VB (Pnma) / PET-MAD-S 1.6 (machine-learned potential) / formation energy -0.9 eV per atom [expt.: VB (Cmcm): formation enthalpy = -138.49 kJ/mol (298 K)]